Computed values

* ZrNiCuAl [P-3m1], Cd substituting for Al (next to 6 Ni), 1 in 8: hybrid DFT (HSE06) substitution energy E_sub 1.77 eV
* Mo3S4 [R-3], V substituting for Mo, 1 in 12: DFT-PBEsol (remark: doubtful) substitution energy E_sub -0.48 eV
* AgVO₃ (silver metavanadate) [P1], zinc atom occupying a silver lattice site (site 2 of 4), 1-in-8 replacement: GAM (remark: doubtful: it includes the strain energy of another functional's geometry) substitution energy E_sub -0.51 eV
* NaTlCdTe₂ [C2/m], lithium atom occupying a cadmium lattice site, 1-in-6 replacement: DFT (r2SCAN) substitution energy E_sub -0.19 eV